First-principles data

formula & space group & method & volume [Å³/atom] \\
\hline
tetragonal BiHTi & P4/nmm & rev-vdW-DF2 & 17 \\
triclinic As16Ba12Na15Rh & P1 & r²SCAN+rVV10 & 27 \\
monoclinic CLaO & C2/m & DFT-r2SCAN & 17 \\
hexagonal NiPrZn & P-62m & DFT-r2SCAN & 19 \\